Calculated properties

Q: What does DFT (LDA) give for Rh2NiCu (Cm)?
A: The density of states within about 0.2 eV of the Fermi energy is 1.459 states/eV per atom and the Fermi-surface average of v_F is 2.049 10⁵ m/s.

Task: estimate the DFT-PBEsol result for Pt2Mo-type VNi2 (Immm) (+1.5% biaxial strain in the (010) plane).
Answer: density of states within about 0.2 eV of the Fermi energy 0.873 states/eV per atom, Fermi-surface average of v_F 3.322 10⁵ m/s, elastic strain energy 3.015 meV atom⁻¹ and ⟨σ_∥⟩ (tension positive) 2.833 GPa

Task: estimate the optB88-vdW result for ZrTiSi2 (Pmmm) (12 GPa).
Answer: density of states within about 0.2 eV of the Fermi energy 0.470 states/eV per atom and Fermi-surface average of v_F 5.088 10⁵ m/s

Task: estimate the LAK result for cobalt aluminide (CoAl) (P6_3/mmc).
Answer: density of states within about 0.2 eV of the Fermi energy 0.566 states/eV per atom, Fermi-surface average of v_F 4.288 10⁵ m/s, spin polarization around the Fermi energy -54.83 % and highest spin moment of any atom 1.146 μ_B